DFT results

## Hg4SSe2Te (P-4m2), on the lattice of Cd4SSe2Te
PBEsol+U+SOC results
remark: without LO-TO splitting
top zone-centre optical mode: 229 cm^-1